When ZnLi6Ge3Te2S8 (C2) is calculated with r2SCAN+rVV10, the cell volume per atom is 21 Å3/atom. When Bi3La2Ba3 (P63/mcm) is calculated with r2SCAN+rVV10, the cell volume per atom is 39 Å3/atom.